Simulation summary

At the r²SCAN level, Al on one Ir site paired with O displaced from the center of a second, vacant Ir site in iridium [Fm-3m, No. 225] (108-site supercell, 4.57 Å apart, on lattice sites 3.85 Å apart, sharing no host neighbours, O beside 3 Ir) shows a minimum O-Ir distance of 2.00 Å and a displacement of O from the ideal lattice site of 1.11 Å.